First-principles data

c-diindium trioxide, Cd_In defect, charge 0, spin 1/2, on the In site with 6 O at a mean 2.19 Å, about C2 symmetry, nucleus: In with 6 O at 2.17 to 2.19 Å, 2.19 Å from the atom with the most spin, mean of 2 alike by r²SCAN on HSE06 geometries (remark: the isotropic part lacks core polarization) => A_iso(¹¹⁵In) -68.4 MHz, anisotropic ¹¹⁵In hyperfine interaction constant b (A∥ = a + 2b) 1.19 MHz